Calculated properties

1. (110) Zn4Ag3Pt surface (P4/mmm, no. 123), 6.1 Å thick: DFT (PBEsol) (remark: doubtful) density of states N(E) averaged over approximately EF ± 0.2 eV 0.472 states/eV per atom
2. (010) ZrSc4N5 surface (Immm, no. 71), 4.5 Å thick: HSE12s density of states N(E) averaged over approximately EF ± 0.2 eV 0.320 states/eV per atom
3. (101) AuIr2Si2 surface (I4/mmm, no. 139), 10.4 Å thick: r2SCAN meta-GGA density of states N(E) averaged over approximately EF ± 0.2 eV 0.260 states/eV per atom
4. Cu5NiRu2 (P3m1, no. 156): DFT (PBEsol) density of states N(E) averaged over approximately EF ± 0.2 eV 0.839 states/eV per atom, Voigt–Reuss–Hill shear modulus 74.86 GPa, VRH Young's modulus 200.5 GPa, C11 332.2 GPa, C12 187.5 GPa, C13 124.7 GPa
5. NiAu2Zn3 (P4/mmm), (110) surface, 8.5 Å film: r²SCAN+rVV10 (remark: doubtful) density of states N(E) averaged over approximately EF ± 0.2 eV 0.384 states/eV per atom
6. (110) Zn2Ba3Ge4 surface (C2/m, no. 12), 8.2 Å thick: vdW-DF3-opt2 density of states N(E) averaged over approximately EF ± 0.2 eV 0.570 states/eV per atom
7. Bi3Se4 (R-3m, no. 166), 2D form, layer count 2: DFT-LDA density of states N(E) averaged over approximately EF ± 0.2 eV 0.390 states/eV per atom
8. (100) Co2Sc2Si surface (Immm, no. 71), 3.8 Å thick: HSE06 hybrid DFT density of states N(E) averaged over approximately EF ± 0.2 eV 0.583 states/eV per atom
9. MnP-type PtGe (Pnma), (110) surface, 9.4 Å film: r2SCAN meta-GGA density of states N(E) averaged over approximately EF ± 0.2 eV 0.405 states/eV per atom
10. Rh5Cu (P4/mmm): rev-vdW-DF2 density of states N(E) averaged over approximately EF ± 0.2 eV 1.317 states/eV per atom
11. (10-10) Fe3Sc2Si surface (P63/mmc, no. 194), 4.2 Å thick: DFT (PBEsol) density of states N(E) averaged over approximately EF ± 0.2 eV 0.896 states/eV per atom, spin polarization around the Fermi energy -25.40 %, maximum site-projected spin moment 2.346 μB
12. (0001) Ni3Mn surface (P63/mmc, no. 194), 8.1 Å thick: r2SCAN meta-GGA density of states N(E) averaged over approximately EF ± 0.2 eV 0.656 states/eV per atom, spin polarization around the Fermi energy -48.16 %, maximum site-projected spin moment 3.918 μB